Calculated properties

a-HfO2 (6.7 OH/nm²), inhibitor layer of 1,2-ethanedithiol (bound by ethanedithiol + OH* → C2H5S2* + H2O), 1.19 nm² cell, 0.8 molecules per nm² by r2SCAN+rVV10 (remark: one patch of a glass that a learned potential made) => mean d(S-Hf) of the bonds to the surface 2.78 angstrom, average Bader charge on each molecule's largest adsorbed fragment -0.62 e, change in the surface-normal dipole moment per cell compared with the uninhibited surface, positive if its positive end is on the vacuum side 0.07 e Å